First-principles data

According to GGA-PBEsol, the (010) surface plane of AlCdCuS3 in #8 (film thickness 7.6 Å) has a specific surface energy of 0.5 J m⁻².
At the r²SCAN level, Ni substituting for Au (4-fold site) in BaAu2GaSi in Cmme (1 in 12) shows an energy of substitution of 0.4 eV.
At the PBEsol+DMFT level, the (110) surface plane of Al5FeRu4 in #123 (film thickness 4.2 Å) shows a maximum dynamically screened moment of a d shell in the paramagnetic state of 1.804 μB and a maximum instantaneous local moment of a d shell of 2.297 μB.
At the HSE level, the Cl_S defect (site 1 of 3) in CdBa2S3 in #62 (1 of 24 replaced) shows a computed width of the largest electronic gap close to E_F of 2.888 eV and a computed energy gap between occupied and unoccupied states of 0.000 eV.